Calculated properties

| compound | symmetry | system | theory | remark | result |
|---|---|---|---|---|---|
| TiO2 (anatase, 16 f.u. cell, 1 Te in place of Ti) | - | sp. gr. P-4m2, zero applied stress | PBEsol | not checked against measurements; functionals give different space groups | lowest optical phonon frequency ω(Γ) for the 48-atom cell with no LO-TO correction 55 cm-1; highest Γ-point optical phonon frequency (48-atom cell, without LO-TO splitting) 797 cm-1 |
| TiSi2 | Fddd | Ga on Ti's site | r²SCAN | not checked against measurements | solution energy of Ga relative to bulk Ga and bulk Ti 4.11 eV |
| fluorine–tantalum neutral-atom pair in isolation | - | most stable electronic state found, E = 0 for the dissociated atoms | scalar-relativistic Hartree-Fock | not checked against measurements | V(r = 0.5 Å) 954.0 eV; V(r = 0.6 Å) 519.6 eV; V(r = 0.7 Å) 289.1 eV |
| diamond cubic Si | Fd-3m | In on Si's site, charge 0, spin 1/2, about Cs symmetry, nucleus: Si with 4 Si at 2.33 to 2.36 Å, 2.33 Å from the atom with the most spin | r2SCAN on HSE06 geometries | the cell is far too small for this state | Voronoi spin population of the atom 0.013 electrons |
| oxygen vacancy near the a-Al2O3/a-InGa3Zn2O8 interface | - | a-Al2O3 side, 5.2 Å from interface 1, site with 4 Al nearest neighbors | HSE06 | one site in one model | integrated spin density in charge state +2 0.00 μ_B; minimum Al–Al distance across the vacancy (q = +2) 3.14 Å |
| dissociative electron attachment to gas-phase OsOF2 yielding O⁻ and OsF2 | - | - | B2GP-PLYP-D3(BJ)//ωB97X-D3(BJ) | not checked against measurements | 0 K thermochemical limit for the reaction 4.44 eV |
| gas-phase reaction Al(CH2CHCH2)(N(CH3)2)2 → Al(N(CH3)2) + CH3N(CH3)CH2CHCH2 | - | - | PBE0-D3(BJ) | the same calculation in ωB97M-V missed its lab check on main-group barriers; the saddle lies below the separated products | transition-state enthalpy relative to reactants at 298 K, one step 161.7 kJ/mol; ΔS‡(298 K, 1 bar), single step -35 J/(mol K) |
| otherwise H-covered Si(001)-2×1, with its top layer of Ge | - | reaction Cl* + H* → HCl(g) (recombinative desorption; both atoms leave one Ge atom) with both atoms from the first of two neighbouring top atoms that aren't dimerised (GeH-Cl and GeH-H), 2.36 nm² cell | r2SCAN+rVV10 | this method missed its lab check on barriers | activation barrier 1.86 eV; Ea,rev (from adsorbed products) 0.61 eV |
| amorphous Si28B24N54C8H10 cell representing SiBCN with 8 at.% H | - | one Kr atom, at the bottleneck of one simulation cell, in a ring of 8 Si, 3 B and 11 N atoms, centered 1.94 Å from the nearest atom of the unperturbed glass, shortest contact Kr–H 2.37 Å | r2SCAN on r2SCAN+rVV10 geometries | not checked against measurements; the glass is a bond-switching model; counted from a lower form of the glass | migration energy Em (deepest site to the peak of the lowest-barrier path across the glass) 2.46 eV |
| Pt substituting for one Ni atom at a depth of 0.3 Å in Ni/Si-terminated NiSi(111) | - | shortest axis b, longest axis c | RPBE on rescaled rev-vdW-DF2 geometries | the same calculation in rev-vdW-DF2 missed its lab check on pure metals | substitution energy of Pt for Ni relative to solid Pt and ferromagnetic bulk Ni -0.77 eV; energy of segregation from the corresponding site 4.0 Å deep to this site (negative if favorable) -0.50 eV |
| aqueous half-reaction [Cu(NH3)4(H2O)]²⁺ + e⁻ ⇌ [Cu(NH3)4]⁺ + H2O | - | - | ωB97M-V/SMD//B3LYP-D4 with 12 explicit outer waters | the method's mean absolute error on like measurements is 0.19 V | E°_red (vs. SHE) -0.22 V |
| bare (110) face of molybdenum | - | reaction tBuCOOH → C5H9O2* + H* (by C-H scission; tBuCOOH = pivalic acid), in-plane cell area 1.12 nm², pressure of the gas 10 Pa | transition-state theory on r2SCAN+rVV10 | this method missed its lab check on sticking probabilities; assumes that the H is carried off; with estimated vibrations | lg(r_net / s⁻¹) per site, competing pathways excluded, T = 150 °C 3.5; lg(r_net / s⁻¹) per site, competing pathways excluded, T = 250 °C 4.3; lg(r_net / s⁻¹) per site, competing pathways excluded, T = 350 °C 4.3; lg(r_net / s⁻¹) per site, competing pathways excluded, T = 450 °C 4.3 |
| AuCd-type MoIr | - | - | r2SCAN + SOC | not checked against measurements | combined area of the spin-up and spin-down Fermi surfaces 41.6 Å⁻²; Fermi velocity averaged over the Fermi surface 6.28 ×10⁵ m/s; density of states at the Fermi level 0.656 states/(eV atom) |
| (0001) surface of β-Si3N4 covered with 6.0 F/nm² and 6.0 NH/nm² | - | ligand transfer F* + HCl → Cl* + HF, which hands Cl to a top Si atom (originally bonded to 3 N and 1 F), A = 1.50 nm² per surface cell | RPBE//r2SCAN+rVV10 | r2SCAN+rVV10 missed its lab check on barriers | intrinsic activation energy (relative to the adsorbed reactant) 2.17 eV; transition state energy with respect to the separated reactants 2.26 eV; reverse activation barrier relative to the adsorbed products 1.49 eV; overall barrier including desorption (largest rise from any state to a later one) 2.26 eV |
| non-crystalline Al2O3 carrying 7.2 OH per nm² of surface | - | O atom (bonded to W) of intact adsorbed WOCl4, adsorbed at a surface density of 0.90 × 10¹⁴ per cm² | r2SCAN ΔSCF on r2SCAN+rVV10 geometries | not checked against measurements; one small patch, and a learned potential made the glass; the surface is metastable, as it has a lower form; a bond of the surface opens; less sure, as electrons probably drifted into a level that the hole pulls down | ΔBE(O 1s) vs. O bonded to W in WOCl4(g) -2.27 eV; final-state contribution to the O 1s core-level shift relative to O bonded to W in gas-phase WOCl4 -1.00 eV |
| Sn(iPr)(NMe2)3 adsorbed on α-cristobalite SiO2(101) with 4.9 single silanols per nm² | - | adsorbed as the whole molecule, 0.61 per square nanometre | rev-vdW-DF2//r2SCAN+rVV10 | the same calculation in r2SCAN+rVV10 missed its lab check; at best metastable, as a reacted form is lower in r2SCAN+rVV10 | E_slab+ads − E_slab − E_ads,free -1.05 eV |